DFT results

[r2SCAN+rVV10] AuZrF6 in P-1: nearest neighbours (Zr–F) = 1.97 Å, nearest neighbours (Au–F) = 2.12 Å
[r2SCAN+rVV10 with HSE06 band edges] β-GaS in P63/mmc, P dopant on a S site, at the allowed chemical potentials that minimize its formation energy: formation energy with Fermi level in mid gap = 0.83 eV
[HSE] NdSF in P4/nmm, N on S's site (remark: 4f levels left out): transition level above valence band (+2/+1) = 0.93 eV, transition level below conduction band (+2/+1) = 1.23 eV, transition level above valence band (+1/-1) = 1.18 eV, transition level below conduction band (+1/-1) = 0.98 eV
[r2SCAN with HSE06 band edges] Sr2BiScO6 in P21/c, Sr on the Sc site (remark: further charges may be stable): zero phonon line (electron capture at charge 0) = 2.67 eV, relaxation energy (electron capture at charge 0) = 1.31 eV, mean phonon energy (electron capture at charge 0) = 50 meV, lower bound on the Huang Rhys factor (electron capture at charge 0) = 26.1, classical barrier to nonradiative capture (electron capture at charge 0) = 0.35 eV, emission peak if radiative (electron capture at charge 0) = 1.36 eV
[r²SCAN] CaRuO4 in Pbcn, (001)-oriented surface, outermost layer O, subsurface O and CaRu: moment within spheres of topmost atoms (Ru) = 0.78 μB
[r²SCAN] ordered Sc0.25Al0.75N in Cm, Al_Sc + Sc_Al antisite pair, charge: 0: energy to exchange two nearby atoms = -0.67 eV
[r2SCAN+rVV10] W0.744Sn0.256S2 in R3m, random alloy (remark: The semilocal gap was 0.10 eV narrower at other k-points than at the end members' valleys, so the gap is too wide by about that): mean nearest neighbour distances (W–S) = 2.42 Å, mean nearest neighbour distances (Sn–S) = 2.59 Å
[HSE] RuSbAs in Pmn21, (011)-oriented surface, outermost layer a half-occupied layer of Sb, subsurface As, from the bulk band edges: ionization potential = 5.44 eV